First-principles data

| Compound | Space group | System | Theory | Remark | Result |
|---|---|---|---|---|---|
| USbTe | P4/nmm | (100) surface, 4.2 Å film | PBEsol+SOC | doubtful: the cells may be in different spin or electronic states, so their differences needn't come from the stated change | net moment 0.8 μB per atom |
| GaInAs2 | Pmc21 | (110) surface, 10.7 Å film | sX-LDA | doubtful: it includes the strain energy of another functional's geometry | surface energy 0.6 J/m² |